* ScTiTaO6 (C2/m): r2SCAN, of the electrons alone, at long wavelengths refractive index 2.325, birefringence 0.162